crystal, system, method, remark, result
amorphous InGaZnO4 (cooled at 270 K/ps), "O atom (neighbours Ga at 1.85 Å (which has 4 O), Zn at 1.91 Å (4 O), Zn at 1.97 Å (4 O)), defect-free, quenched sample 1, 1 eV broadening, energy scale calibrated to ZnO's measured peak", r2SCAN with half a core hole, not checked against measurements; a learned potential made the glass, O K-edge σ_abs at peak 1 of 2 1.10 Mb; cross section at the 2nd of 2 maxima in the O K-edge NEXAFS 0.73 Mb
amorphous In-Ga-Zn oxide (In:Ga:Zn = 1:2:1), "O atom (neighbours Ga at 1.92 Å (which has 5 O), Zn at 1.92 Å (4 O), Zn at 1.95 Å (4 O), In at 2.41 Å (6 O)), defect-free, quenched sample 4, 1 eV broadening, energy scale calibrated to ZnO's measured peak", r2SCAN with half a core hole, not checked against measurements; a learned potential made the glass, "O K-edge σ_abs at peak 1 of 3 1.00 Mb; cross section at the 2nd of 3 maxima in the O K-edge NEXAFS 0.85 Mb; O K-edge XAS peak height (absolute cross section, 3rd of 3 peaks) 0.99 Mb"
amorphous indium gallium zinc oxide with an atomic ratio of In:Ga:Zn = 5:1:6, "O atom (neighbours Zn at 1.95 Å (which has 4 O), Zn at 1.96 Å (4 O), Zn at 1.98 Å (4 O), In at 2.30 Å (5 O)), no defects, quench #4, broadening = 1 eV, energy calibrated to expt. ZnO peak", LAK with a full core hole on r2SCAN geometries, not checked against measurements; a learned potential made the glass, O K-edge σ_abs at peak 1 of 2 1.14 Mb; cross section at the 2nd of 2 maxima in the O K-edge NEXAFS 0.36 Mb
amorphous Ga2O3, "O atom (neighbours Ga at 1.83 Å (which has 4 O), Ga at 1.92 Å (5 O), Ga at 1.99 Å (3 O); 3.23 Å from the defect) at an O vacancy (charge 0; the missing O was bonded to 3 Ga; nearest metals Ga at 1.6 Å, Ga at 1.6 Å, Ga at 3.0 Å, Ga at 3.1 Å and Ga at 3.8 Å), 1 eV broadening, energy scale calibrated to ZnO's measured peak", r2SCAN with a full core hole, not checked against measurements; a learned potential made the glass, "O K-edge σ_abs at peak 1 of 3 1.25 Mb; cross section at the 2nd of 3 maxima in the O K-edge NEXAFS 1.18 Mb; O K-edge XAS peak height (absolute cross section, 3rd of 3 peaks) 0.41 Mb"
amorphous indium gallium zinc oxide with an atomic ratio of In:Ga:Zn = 4:2:3, "O atom (neighbours In at 2.05 Å (which has 4 O), In at 2.07 Å (6 O), In at 2.10 Å (5 O); 2.6 Å from the defect) at an O vacancy (charge 0; the missing O was bonded to 1 In, 1 Ga and 1 Zn; nearest metals Ga at 1.5 Å, Zn at 1.6 Å, In at 2.1 Å, In at 3.2 Å and In at 3.4 Å), broadening width 1 eV, energies corrected to reproduce the experimental peak in ZnO", LAK with a full core hole on r2SCAN geometries, not checked against measurements; a learned potential made the glass, "O K-edge σ_abs at peak 1 of 4 1.00 Mb; cross section at the 2nd of 4 maxima in the O K-edge NEXAFS 0.54 Mb; O K-edge XAS peak height (absolute cross section, 3rd of 4 peaks) 0.67 Mb; cross section at the 4th of 4 maxima in the O K-edge XANES 0.40 Mb"
amorphous indium gallium zinc oxide with an atomic ratio of In:Ga:Zn = 1:1:2, "O atom (neighbours Ga at 1.87 Å (which has 4 O), Zn at 2.01 Å (4 O), Ga at 2.15 Å (5 O), In at 2.22 Å (5 O)), no defects, quench #3, broadening = 1 eV, energy calibrated to expt. ZnO peak", r2SCAN with half a core hole, not checked against measurements; a learned potential made the glass, "O K-edge σ_abs at peak 1 of 3 0.89 Mb; cross section at the 2nd of 3 maxima in the O K-edge NEXAFS 1.06 Mb; O K-edge XAS peak height (absolute cross section, 3rd of 3 peaks) 1.23 Mb"
amorphous In-Ga-Zn oxide (In:Ga:Zn = 4:1:1), "O atom (neighbours Zn at 1.97 Å (which has 4 O), Zn at 2.06 Å (4 O), In at 2.13 Å (6 O), In at 2.14 Å (6 O)), defect-free, quenched sample 3, 1 eV broadening, energy scale calibrated to ZnO's measured peak", r2SCAN with a full core hole, not checked against measurements; a learned potential made the glass, "O K-edge σ_abs at peak 1 of 4 0.87 Mb; cross section at the 2nd of 4 maxima in the O K-edge NEXAFS 0.88 Mb; O K-edge XAS peak height (absolute cross section, 3rd of 4 peaks) 0.72 Mb; cross section at the 4th of 4 maxima in the O K-edge XANES 0.35 Mb"
amorphous ternary oxide containing indium and zinc in a mole ratio of 1 to 1, "O atom (neighbours Zn at 2.08 Å (which has 4 O), In at 2.11 Å (5 O), In at 2.23 Å (6 O), In at 2.25 Å (5 O)), no defects, quench #2, broadening = 1 eV, energy calibrated to expt. ZnO peak", LAK with a full core hole on r2SCAN geometries, not checked against measurements; a learned potential made the glass, "O K-edge σ_abs at peak 1 of 4 0.89 Mb; cross section at the 2nd of 4 maxima in the O K-edge NEXAFS 0.87 Mb; O K-edge XAS peak height (absolute cross section, 3rd of 4 peaks) 0.73 Mb; cross section at the 4th of 4 maxima in the O K-edge XANES 0.44 Mb"
amorphous ternary oxide containing indium and zinc in a mole ratio of 1 to 3, "O atom (neighbours Zn at 1.95 Å (which has 4 O), Zn at 1.98 Å (4 O), In at 2.08 Å (6 O), In at 2.08 Å (6 O)), no defects, quench #3, broadening = 1 eV, energy calibrated to expt. ZnO peak", r2SCAN with a full core hole, not checked against measurements; a learned potential made the glass, O K-edge XANES peak cross-section (only peak) 1.27 Mb
amorphous indium gallium zinc oxide with an atomic ratio of In:Ga:Zn = 3:1:1, "O atom (neighbours In at 2.08 Å (which has 5 O), In at 2.11 Å (6 O), In at 2.16 Å (5 O)), no defects, quench #3, broadening = 1 eV, energy calibrated to expt. ZnO peak", LAK with a full core hole on r2SCAN geometries, not checked against measurements; a learned potential made the glass, "O K-edge σ_abs at peak 1 of 3 0.95 Mb; cross section at the 2nd of 3 maxima in the O K-edge NEXAFS 0.95 Mb; O K-edge XAS peak height (absolute cross section, 3rd of 3 peaks) 0.36 Mb"
amorphous indium gallium zinc oxide with an atomic ratio of In:Ga:Zn = 3:1:2, "O atom (neighbours In at 2.08 Å (which has 6 O), In at 2.14 Å (5 O), In at 2.15 Å (5 O), In at 2.63 Å (5 O); 2.65 Å from the defect) at an O vacancy (charge 0; the missing O was bonded to 3 In; nearest metals In at 1.8 Å, In at 1.8 Å, In at 2.1 Å, Ga at 3.6 Å and Zn at 3.7 Å), broadening width 1 eV, energies corrected to reproduce the experimental peak in ZnO", r2SCAN with half a core hole, not checked against measurements; a learned potential made the glass, "O K-edge σ_abs at peak 1 of 3 1.21 Mb; cross section at the 2nd of 3 maxima in the O K-edge NEXAFS 0.80 Mb; O K-edge XAS peak height (absolute cross section, 3rd of 3 peaks) 0.54 Mb"
amorphous ternary oxide containing indium and gallium in a mole ratio of 1 to 1, "O atom (of a hydroxyl; neighbours In at 2.13 Å (which has 6 O), In at 2.16 Å (5 O), Ga at 2.28 Å (6 O); H at 0.985 Å; 0.99 Å from the defect) at interstitial H (charge +1; as a hydroxyl; nearest metals In at 2.6 Å, Ga at 2.8 Å, In at 2.8 Å, Ga at 3.0 Å and Ga at 3.0 Å), broadening width 1 eV, energies corrected to reproduce the experimental peak in ZnO", LAK with a full core hole on r2SCAN geometries, not checked against measurements; a learned potential made the glass, "O K-edge σ_abs at peak 1 of 4 0.78 Mb; cross section at the 2nd of 4 maxima in the O K-edge NEXAFS 1.05 Mb; O K-edge XAS peak height (absolute cross section, 3rd of 4 peaks) 1.14 Mb; cross section at the 4th of 4 maxima in the O K-edge XANES 0.42 Mb"
amorphous In-Ga oxide (In:Ga = 3:1), "O atom (neighbours In at 2.09 Å (which has 6 O), In at 2.12 Å (6 O), In at 2.18 Å (6 O), In at 2.31 Å (5 O)), defect-free, quenched sample 1, 1 eV broadening, energy scale calibrated to ZnO's measured peak", r2SCAN with half a core hole, not checked against measurements; a learned potential made the glass, O K-edge σ_abs at peak 1 of 2 1.31 Mb; cross section at the 2nd of 2 maxima in the O K-edge NEXAFS 1.03 Mb
amorphous indium gallium zinc oxide with an atomic ratio of In:Ga:Zn = 2:2:1, "O atom (neighbours Zn at 1.98 Å (which has 4 O), In at 2.11 Å (5 O), Zn at 2.12 Å (5 O), In at 2.27 Å (6 O)), no defects, quench #4, broadening = 1 eV, energy calibrated to expt. ZnO peak", r2SCAN with half a core hole, not checked against measurements; a learned potential made the glass, "O K-edge σ_abs at peak 1 of 4 0.94 Mb; cross section at the 2nd of 4 maxima in the O K-edge NEXAFS 0.96 Mb; O K-edge XAS peak height (absolute cross section, 3rd of 4 peaks) 0.66 Mb; cross section at the 4th of 4 maxima in the O K-edge XANES 0.48 Mb"